DFT results

- CH<sub>3</sub>OH* → CH<sub>2</sub>OH* + H* on ethylbenzene-precovered Ru(10-15) (1.8 molecules/nm²), 1.69 nm² cell, PhEt: ethylbenzene: r²SCAN+rVV10//rev-vdW-DF2 (remark: the same calculation in rev-vdW-DF2 missed its lab check on clean surfaces' barriers; the clean surface's cell may differ in width) transition-state destabilization relative to the clean surface, both energies referenced to the gas (positive = less stable) 0.50 eV
- SiH<sub>4</sub>* → SiH<sub>3</sub>* + H* on Si-terminated C54-TiSi<sub>2</sub>(111) with preadsorbed CH<sub>3</sub>CH(CH<sub>3</sub>)O at 4.4 nm⁻², supercell area of 1.36 nm²: RPBE//rev-vdW-DF2 (remark: the layer has a lower arrangement that the search missed; the surface itself rearranges; counts from the reactant's rearranged layer; the top may be too high, as its layer is in a higher form than the reactant's; the search may have missed a lower arrangement of the layer; the clean surface's value is doubtful; it binds differently on the clean surface) transition-state destabilization relative to the clean surface, both energies referenced to the gas (positive = less stable) 1.41 eV
- MoOCl<sub>4</sub>* → MoOCl<sub>3</sub>* + Cl* on Mo(110) precovered with 8.0 Cl/nm², supercell area of 1.12 nm²: r²SCAN+rVV10//rev-vdW-DF2 (remark: the same calculation in rev-vdW-DF2 missed its lab check on clean surfaces' barriers; the layer rearranges into a higher form than its reference, and a lower one may exist; only an estimate, as no saddle converged; it binds differently on the clean surface; the clean surface's value is doubtful) transition-state destabilization relative to the clean surface, both energies referenced to the gas (positive = less stable) 5.36 eV
- reaction SiH3Cl* → SiH2Cl* + H* on Si-terminated CoSi2(111) precovered with 5.4 SiCl per nm², supercell area of 1.12 nm²: optB88-vdW//rev-vdW-DF2 (remark: the same calculation in rev-vdW-DF2 missed its lab check on clean surfaces' barriers; DFT didn't follow the whole path; the clean surface's value is doubtful) transition-state destabilization relative to the clean surface, both energies referenced to the gas (positive = less stable) 0.22 eV
- reaction Ru(chd)(CO)3* → Ru(chd)(CO)2* + CO* on Ru/Si-terminated CsCl-type RuSi(110) precovered with 12.9 Si per nm², 1.7 nm² cell, chd: 1,3-cyclohexadiene: RPBE//rev-vdW-DF2 (remark: the clean surface's value is doubtful; it binds differently on the clean surface) transition-state destabilization relative to the clean surface, both energies referenced to the gas (positive = less stable) 1.14 eV
- MoF<sub>6</sub>* → MoF<sub>5</sub>* + F* on Si-terminated tetragonal MoSi<sub>2</sub>(112) with 9.7 F/nm² preadsorbed, supercell area of 1.24 nm²: rev-vdW-DF2 (remark: this method missed its lab check on clean surfaces' barriers; the barrier may be too high, as the path starts above the reactants' lowest state; the surface itself rearranges; the layer rearranges into a higher form than its reference, and a lower one may exist; may include a further rebuilding of the surface; the clean surface's value is doubtful) transition-state destabilization relative to the clean surface, both energies referenced to the gas (positive = less stable) 1.74 eV
- reaction OH* → H* + O* on Al-terminated RuAl(100) precovered with 20.5 O per nm², supercell area of 1.07 nm²: RPBE//rev-vdW-DF2 (remark: the layer has a lower arrangement that the search missed; the barrier may be too high, as the path starts above the reactants' lowest state; the saddle has no imaginary mode on a rigid slab; the surface itself rearranges; may include a further rebuilding of the surface) transition-state destabilization relative to the clean surface, both energies referenced to the gas (positive = less stable) 0.97 eV
- reaction Rh(C2H4)2(acac)* → Rh(CH3C(O)CHC(CH2)O)(C2H4)2* + H* on Rh(111) precovered with 23.5 B per nm², 1.57 nm² cell, acac: acetylacetonate: RPBE//rev-vdW-DF2 (remark: the layer has a lower arrangement that the search missed; the search may have missed a lower arrangement of the layer; it binds differently on the clean surface; the clean surface's cell may differ in width) transition-state destabilization relative to the clean surface, both energies referenced to the gas (positive = less stable) 0.27 eV